DFT results

Sn5SiGe6 (space group P3m1) | rev-vdW-DF2 | calculated gap between filled and empty levels 0.000 eV
WMoSe2Te2 (space group P3m1), neutral W vacancy defect, 24 atoms per supercell | HSE06 | calculated gap between filled and empty levels 0.142 eV
scandium gallium aluminum nitride Sc3Ga2AlN6 (space group Cm), neutral Ga vacancy defect (site 2 of 2), 36 atoms per supercell | r2SCAN (remark: doubtful) | calculated gap between filled and empty levels 0.257 eV
graphite (C) (space group P63/mmc), neutral H at an interstitial site, 36 atoms per supercell | r2SCAN | calculated gap between filled and empty levels 0.172 eV
Ge (space group R-3m), ε_biaxial = +2%, strain plane (111) | PBE | calculated gap between filled and empty levels 0.000 eV
GeSi2N4 (space group Pm), neutral N vacancy defect (site 8 of 8), 28 atoms per supercell | PBE | calculated gap between filled and empty levels 0.000 eV
Li2TaNbS6 (space group R3), neutral Nb-on-Li antisite (site 2 of 2), 30-atom cell | HSEsol | calculated gap between filled and empty levels 0.000 eV
WMo3S3Te5 (space group P1), P substitutional on S (site 3 of 3), 1 of 6 replaced | PBE | calculated gap between filled and empty levels 0.000 eV
tin silicide SnSi2 (space group P3m1), Al substitutional on Si (site 1 of 8), 12.5% Al doping | PBE | calculated gap between filled and empty levels 0.000 eV
MnFe2O4 (space group I41/amd) | PBE | calculated gap between filled and empty levels 0.000 eV
O3-LiCoO2, Zn substitutional on Co, 1 of 7 replaced | PBEsol | calculated gap between filled and empty levels 0.000 eV
scandium gold tin germanide Sc2Au2SnGe (space group P-4m2), Pb substitutional on Au, 12.5% Pb doping | r2SCAN | calculated gap between filled and empty levels 0.000 eV